Simulation summary

DFT-PBE run on PdTeSe (space group P3m1), neutral interstitial H atom (H_{i}), supercell size: 27 atoms finished: maximum host-atom displacement = 0.433 angstrom
DFT-r2SCAN run on HfN (space group P63/mmc), neutral O interstitial, 36-atom cell finished: maximum host-atom displacement = 0.279 angstrom